Mo (molybdenum) in Im-3m, No. 229, Li_Mo defect by r2SCAN => relaxation volume (216-site supercell) -3.0 Å³, distance from the defect atom to the nearest Mo atom 2.75 Å, Bader charge of the Li defect atom 0.83 e